First-principles data

harmonic transition-state theory on r²SCAN+rVV10//rev-vdW-DF2 run on reaction MoH2(cyclo[CCHCHCHCH])(Cp)* → MoH2(Cp)* + cyclo[CCHCHCHCH]* on Mo(110) (remark: the same calculation in rev-vdW-DF2 missed its lab check on barriers) finished: lg(k_fwd/s⁻¹) at 200 °C = 4.5, lg(k_fwd/s⁻¹) at 300 °C = 6.0, lg(k_fwd/s⁻¹) at 400 °C = 7.0, base-10 logarithm of the per-site reverse rate constant in s⁻¹ at 300 °C and unit coverages = 6.2
RPBE//rev-vdW-DF2 run on the reaction cyclo[CH(O)CHCH2CHCHCH]* + O* → cyclo[CCH(O)CHCHCHCH2]* + OH* on Rh(211) (remark: not checked against measurements) finished: surface reaction energy ΔE, each adsorbate in its own cell = 0.13 eV
r²SCAN+rVV10 run on antipolar orthorhombic (Pbca) ZrO2 with Y on 12.5% of the cation sites and Mo on 6.25% of the cation sites, stress-free, one quasi-random Zr26Y4Mo2O64 cell (remark: not checked against measurements) finished: ΔE vs. Pca2_1 = -3.9 meV per formula unit
rev-vdW-DF2 run on Mo(C6H6)2/MoSi2(10-11) (hexagonal phase, Si termination) (remark: this method missed its lab check) finished: adsorption energy (negative values indicate binding) = -1.23 eV, ΔEf (vs. Mo(s), CH4(g), H2(g)) = 12.99 eV
HSE06 on r²SCAN geometries run on an extra La atom in amorphous SiO2 with one OH group to six Si, mean over cells' lowest sites (remark: not checked against measurements; the glass is a bond-switching model) finished: (+/3+) thermodynamic transition level above the valence band edge = 2.58 eV, (0/+) thermodynamic transition level above the valence band edge = 6.83 eV
scalar-relativistic LDA run on vanadium–mercury neutral-atom pair in isolation, lowest electronic state found, unrestricted calculation (remark: unlike r2SCAN's) finished: difference between the numbers of majority- and minority-spin electrons at 0.4 Å = 1, difference between the numbers of majority- and minority-spin electrons at 0.6 Å = 1
optB88-vdW//r²SCAN+rVV10 run on bare Cu(111), reaction [C4H9O3P]H* + RuO4 → [C4H9O3P]RuO3(OH)* at a full inhibitor layer of butylphosphonic acid (bound by BuPO3H2 → PC4H10O3* + ½ H2; 5.4 per nm²), less one molecule per cell,, 1.48 nm² cell (remark: not checked against measurements; its electronic state is in doubt; the reference layer relaxed to a lower form; the top may be a constrained point on the way into the layer) finished: transition-state energy relative to the separated reactants = -0.04 eV
ωB97M-V/SMD//B3LYP-D4 with 12 explicit outer waters run on anation of [La(H2O)9]³⁺ by C2H3O2⁻ in aqueous medium to yield [La(C2H3O2)(H2O)8]²⁺ and H2O, ligand, in any protonation state: acetate (remark: this method missed its lab check; the method's mean absolute error on like measurements is 1.8 log units) finished: log10 of the stability constant at 25 °C = 1.2, ΔG° of reaction at 25 °C = -6.8 kJ/mol
scalar-relativistic r²SCAN run on chromium–cesium neutral-atom pair in isolation, lowest-energy electronic state found finished: HOMO energy at 0.3 Å = -3.99 eV, HOMO energy at 0.35 Å = -5.51 eV, HOMO energy at 0.4 Å = -4.64 eV, HOMO energy at 0.45 Å = -5.48 eV, HOMO energy at 0.5 Å = -4.95 eV, HOMO energy at 0.6 Å = -5.16 eV
r²SCAN with HSE06 band edges run on tetragonal GeSi3 (P-4m2), Mn substitutional on Si (Mn_{Si}), at the 2g position of the ordered alloy, a site surrounded by 2 Si and 2 Ge atoms at 2.38 Å on average, with chemical potentials set to their elemental values (remark: not checked against measurements) finished: defect formation energy with EF halfway between the VBM and CBM = 1.76 eV, thermodynamically stable charge state at EF = E_VBM + Eg/2 = 0.00 e
HSE06 + Boltzmann transport with a constant relaxation time run on orthorhombic Sn2CuBa (Cmcm), after r2SCAN structural relaxation, unit cell with c < a < b (remark: the same calculation in r2SCAN missed its lab check on Hall coefficients for a constant mean free path; so anisotropic that a polycrystal's value can lie far from the mean) finished: ordinary low-field Hall coefficient RH for B ∥ a at 295 K (negative for electrons) = 5.49 ×10⁻¹⁰ m³/C, low-field Hall coefficient R0 for H ∥ b at T = 295 K = -0.535 ×10⁻¹⁰ m³/C, low-field ordinary RH (295 K, H ∥ c) = -0.524 ×10⁻¹⁰ m³/C, orientation-averaged normal Hall coefficient at 295 K (low field, negative for n-type conduction) = 1.48 ×10⁻¹⁰ m³/C
r²SCAN+rVV10 run on a-SiO2, reaction Si-O + HF → Si-F + H-O of one molecule with one Si-O bond, site selected as typical, Si–O distance 1.63 Å, first shell of 4 O for the attacked Si and 2 Si for the leaving O, Si–O–Si = 128° (remark: barely checked against measurements; a learned potential made the glass; probably about 0.2 eV too low, to judge by coupled cluster on molecules) finished: transition-state energy relative to the gas-phase molecule and pristine glass = 0.80 eV, barrier to reaction from the molecule's energetically most favourable state beside the bond = 1.25 eV
optB88-vdW//rev-vdW-DF2 run on Si2H6* dissociation to SiH3SiH2* + H* over Br-precovered (8.8 nm⁻²), Si-terminated C54-TiSi2(111), 1.36 nm² surface supercell (remark: the same calculation in rev-vdW-DF2 missed its lab check on clean surfaces' barriers; the layer has a lower arrangement that the search missed; the surface itself rearranges; the search may have missed a lower arrangement of the layer; may include a further rebuilding of the surface; the layer is metastable; it binds differently on the clean surface) finished: ETS(covered) − ETS(clean), both relative to the gas phase = 1.64 eV
r²SCAN+rVV10 run on fluorinated α-Al2O3 (0001) surface with an F coverage of 15.3 nm⁻², top Al atom (originally bonded to 3 O and 3 F) carrying 1 Me2amd (the surface has 1 F fewer; Me2amd = N,N'-dimethylacetamidinate), surface unit cell of 1.37 nm² finished: Bader atomic charge of Al = 2.60 e, total net charge on the ligands (Bader) = -0.76 e, outward displacement of the Al atom = 1.86 Å, shortest Al–surface bond length = 1.71 Å, number of bonds anchoring the aluminum atom to the surface that remain = 3
B2GP-PLYP-D3(BJ)//ωB97X-D3(BJ) run on dissociative electron attachment to gas-phase AlCl2(NCO) producing AlCl2⁻ and NCO (remark: not checked against measurements) finished: thermodynamic threshold energy at 0 K = 3.02 eV
HISS run on m-HfO2, C substitutional on O (C_{O}), O site with 3 Hf ligands, mean bond length 2.08 Å, net spin moment 1 μB when the charge is +1 and 0 μB when it is 0, metastable geometry at charge 0 (remark: it has rearranged away from the named sites; one charge is never the lowest (negative U); the carrier changes its orbital on the way; such barriers missed their lab check, and real ones can be far lower) finished: classical activation energy for electron capture at charge +1, from the CC diagram = 0.49 eV, Marcus barrier for electron capture in charge state +1 = 0.13 eV
ωB97X-D3(BJ) run on gas-phase reaction TaCl5 + HI → TaCl4I + HCl finished: ΔS_rxn at 298 K and 1 bar = 6.5 J/(mol K), ΔZPE_rxn = 1.9 kJ/mol
LDA run on monoclinic P21/c phase of HfO2 with 12.5% of its cations replaced by cerium atoms grouped on neighbouring sites, relaxed lattice, Hf28Ce4O64 simulation cell finished: shortest pseudocubic lattice parameter = 5.109 Å, intermediate axis length of the pseudocubic unit cell = 5.185 Å, largest pseudocubic lattice parameter = 5.256 Å
PBE0-D3(BJ)//ωB97X-D3(BJ) run on the gas-phase dissociation Sn(SiH3)4 → Sn(SiH3)3 + SiH3 (remark: not checked against measurements) finished: ΔE_diss(0 K) = 2.69 eV
r2SCAN run on Ta (Im-3m), in compression along [110], other stresses relaxed finished: transverse strain perpendicular to the loading direction and to [001] at 11.2% compressive strain = 3.2 %, transverse strain perpendicular to the loading direction and to [001] at 12% compressive strain = 3.2 %, transverse strain perpendicular to the loading direction and to [001] at 12.5% compressive strain = 3.2 %, transverse strain perpendicular to the loading direction and to [001] at 13% compressive strain = 3.2 %, transverse strain perpendicular to the loading direction and to [001] at 14% compressive strain = 3.1 %
harmonic transition-state theory on r²SCAN+rVV10//rev-vdW-DF2 run on reaction Co(iPr-amd)2* → Co(CH3CH(CH2)NC(CH3)NCH(CH3)CH3)(iPr-amd)* + H* on Al/Co-terminated CoAl(110), iPr-amd: N,N'-diisopropylacetamidinate (remark: the same calculation in rev-vdW-DF2 missed its lab check on barriers; the energy of spin polarization is rev-vdW-DF2's; the program warned about an electronic state; may be off by tenths of an eV, from the treatment of spin; may be bound too weakly, as this method favours another spin; may be too high, as its change with spin is borrowed; the slab's lower magnetic state isn't used) finished: lg(k_fwd/s⁻¹) at 200 °C = 9.4, lg(k_fwd/s⁻¹) at 300 °C = 9.5, lg(k_fwd/s⁻¹) at 400 °C = 9.6
harmonic transition-state theory on RPBE//rev-vdW-DF2 run on elementary step Ta(NH2)Cl5(ad) → TaCl5(ad) + NH2(ad) on ε-TaN(10-11) terminated by N atoms (remark: further bonds break past the saddle) finished: lg(k_fwd/s⁻¹) at 200 °C = 12.7, lg(k_fwd/s⁻¹) at 300 °C = 12.9, lg(k_fwd/s⁻¹) at 400 °C = 13.1, base-10 logarithm of the per-site reverse rate constant in s⁻¹ at 300 °C and unit coverages = -4.9
r²SCAN+rVV10 run on substrate-free ZrO2 film with a thickness of 5 cation layers, cut parallel to the (111) plane of the polar Pca21 crystal, c as the polar axis, negative surface decorated with H⁺ and positive surface with OH⁻, 3 of each per 1×2 cell of area 92 Å² (remark: not checked against measurements) finished: relative energy of the parent bulk polymorph, referenced to bulk monoclinic P21/c = 34.8 meV per cation
HSE06 on r²SCAN geometries run on amorphous InGaZnO4 of low density (5.24 g/cm³), O atom (bonded to 2 In and 1 Ga at 1.84 to 2.10 Å), defect-free, quenched sample 6 (remark: such values missed their lab check; a learned potential made the glass) finished: oxygen-17 quadrupolar coupling C_Q = 5.67 MHz